Calculated properties

| compound | case | functional | remark | quadrupole coupling C_Q of ¹⁷O [MHz] | field-gradient asymmetry η |
|---|---|---|---|---|---|
| InGaZnO4 (amorphous) | O atom (bonded to 3 In and 1 Ga at 2.03 to 2.50 Å), defect-free, quenched sample 4 | r2SCAN meta-GGA | such values missed their lab check; a learned potential made the glass | 5.10 | 0.54 |